the reaction Ti(CH3CH(CH3)O)* + H* → Ti* + CH3CH(CH3)OH* on N/Ti-terminated TiN(100) by optB88-vdW//rev-vdW-DF2 (remark: the same calculation in rev-vdW-DF2 missed its lab check; the saddle is only one stage's, and another may be higher; DFT didn't follow the whole path) -> activation barrier with respect to the separately adsorbed reactants 1.54 eV
reaction SiN(CH3)2* + H* → HN(CH3)2* + Si* on Si-terminated CoSi2(111) by r2SCAN+rVV10//rev-vdW-DF2 (remark: the same calculation in rev-vdW-DF2 missed its lab check) -> activation barrier with respect to the separately adsorbed reactants 1.35 eV
reaction Ti(N(CH3)2)3(Cp)* + H* → Ti(N(CH3)2)2(Cp)* + HN(CH3)2* on Al-terminated Al3Ti(110) by rev-vdW-DF2 (remark: this method missed its lab check; a lower path, on which other bonds change too, may exist; only an estimate, as no saddle converged) -> activation barrier with respect to the separately adsorbed reactants 1.33 eV
the reaction Rh(acac)3* + O* → Rh(CH3C(O)CHC(CH2)O)(acac)2* + OH* on Rh(111) precovered with 5.1 O per nm², 1.57 nm² cell, acac: acetylacetonate by optB88-vdW//rev-vdW-DF2 (remark: the same calculation in rev-vdW-DF2 missed its lab check on clean surfaces' barriers) -> activation barrier with respect to the separately adsorbed reactants 1.30 eV
reaction MoCp(CO)2(NO)* + O* → Mo(CO)2(NO)* + cyclo[CH(O)CHCHCHCH]* on Mo(111) by rev-vdW-DF2 (remark: this method missed its lab check; only an estimate, as no saddle converged) -> activation barrier with respect to the separately adsorbed reactants 2.26 eV
reaction Rh(C2H4)2(Cp)* + H* → Rh(C2H4)2* + CpH* on Al/Rh-terminated RhAl(110) by optB88-vdW//rev-vdW-DF2 (remark: the same calculation in rev-vdW-DF2 missed its lab check; the path may rise further; only an estimate, as no saddle converged) -> activation barrier with respect to the separately adsorbed reactants 1.10 eV
reaction Ru(cymene)(chd)* + O* → Ru(cyclo[CH2CHCHCHCHCH])(cymene)* + OH* on Ru(10-15), chd: 1,3-cyclohexadiene, cymene: p-cymene by RPBE//rev-vdW-DF2 (remark: the barrier may be far too high, as the path may not begin at the reactant's lowest pose) -> activation barrier with respect to the separately adsorbed reactants 1.50 eV
Ti(CH3)Cl3* + AlCl3* -> Ti(CH3)Cl2* + AlCl4* on γ-TiAl(110) with Al termination by optB88-vdW//rev-vdW-DF2 (remark: the same calculation in rev-vdW-DF2 missed its lab check; further bonds break past the saddle; the top lies below the separated reactants or products) -> activation barrier with respect to the separately adsorbed reactants 0.73 eV
reaction 2 NH* → NH2* + N* on Hf/N-terminated HfN(100) by RPBE//rev-vdW-DF2 (remark: the program warned about an electronic state; a lower minimum lies just before the saddle) -> activation barrier with respect to the separately adsorbed reactants 1.11 eV
reaction Mo(OH)* + H* → Mo* + H2O* on Si-terminated hexagonal MoSi2(10-11) by RPBE//rev-vdW-DF2 (remark: the saddle is only one stage's, and another may be higher; DFT didn't follow the whole path) -> activation barrier with respect to the separately adsorbed reactants 1.94 eV
cyclo[C(CHCH)CHCHCHCH]* + O* → cyclo[C(CHCH)CCHCHCH]* + OH* on Ir(211) by RPBE//rev-vdW-DF2 -> activation barrier with respect to the separately adsorbed reactants 2.07 eV
surface reaction NH3_ads + F_ads → NH2_ads + HF_ads on Al-terminated RuAl(100) by rev-vdW-DF2 (remark: this method missed its lab check; a lower minimum lies just before the saddle) -> activation barrier with respect to the separately adsorbed reactants 1.73 eV
reaction AlH(CH3)2Cl* + ScCl2* → AlH(CH3)Cl* + Sc(CH3)Cl2* on the Al/Sc-terminated Al3Sc(111) surface by r2SCAN+rVV10//rev-vdW-DF2 (remark: the same calculation in rev-vdW-DF2 missed its lab check; the saddle is only one stage's, and another may be higher; the barrier may be too low, as DFT didn't follow the whole path; DFT didn't follow the whole path) -> activation barrier with respect to the separately adsorbed reactants 0.39 eV
the reaction CH3CH2OH* + Cl* → CH3CH2O* + HCl* on Co(0001) by r2SCAN+rVV10//rev-vdW-DF2 (remark: the same calculation in rev-vdW-DF2 missed its lab check) -> activation barrier with respect to the separately adsorbed reactants 1.13 eV
the reaction CCCHCHO* + O* → CCCHCO* + OH* on Cu(111) by optB88-vdW//rev-vdW-DF2 (remark: the same calculation in rev-vdW-DF2 missed its lab check) -> activation barrier with respect to the separately adsorbed reactants 1.55 eV
the reaction W(C6H6)2* + O* → W(cyclo[CCHCHCHCHCH])(C6H6)* + OH* on W(110) by r2SCAN+rVV10//rev-vdW-DF2 (remark: the same calculation in rev-vdW-DF2 missed its lab check) -> activation barrier with respect to the separately adsorbed reactants 1.44 eV
the reaction IrCp(CO)2* + H* → Ir(CO)2* + CpH* on Si-terminated IrSi(011) (axes b < a < c) by RPBE//rev-vdW-DF2 (remark: the saddle is only one stage's, and another may be higher; DFT didn't follow the whole path; an earlier saddle may be higher) -> activation barrier with respect to the separately adsorbed reactants 0.98 eV
reaction SiCH3* + H* → CH4* + Si* on Si-terminated TiSi(210) (axes b < c < a) by r2SCAN+rVV10//rev-vdW-DF2 (remark: the same calculation in rev-vdW-DF2 missed its lab check; a lower path, on which other bonds change too, may exist) -> activation barrier with respect to the separately adsorbed reactants 2.16 eV
step W(CH3)6* + H* → W(CH3)5* + CH4* on the Si-terminated (112) facet of the tetragonal phase of WSi2 by optB88-vdW//rev-vdW-DF2 (remark: the same calculation in rev-vdW-DF2 missed its lab check) -> activation barrier with respect to the separately adsorbed reactants 1.00 eV
Al(N(CH3)2)3* + TaCl5* → Al(N(CH3)2)3Cl* + TaCl4* on the Al-terminated Al3Ta(110) surface by r2SCAN+rVV10//rev-vdW-DF2 (remark: the same calculation in rev-vdW-DF2 missed its lab check) -> activation barrier with respect to the separately adsorbed reactants 1.30 eV
H2* + F* → HF* + H* on the Si-terminated PtSi(011) surface (b < a < c) by optB88-vdW//rev-vdW-DF2 (remark: the same calculation in rev-vdW-DF2 missed its lab check) -> activation barrier with respect to the separately adsorbed reactants 1.75 eV
reaction Me-amd* + O* → CH3NC(CH3)NCH2* + OH* on Ni(111), Me-amd: N,N'-dimethylacetamidinate by optB88-vdW//rev-vdW-DF2 (remark: the same calculation in rev-vdW-DF2 missed its lab check) -> activation barrier with respect to the separately adsorbed reactants 1.23 eV